DFT results

r²SCAN gives HgCdS2 (space group C2, #5) ((010) biaxial strain, ε = -1.2%) a lattice strain Δd/d_0 of the (010) planes of 1.085 %.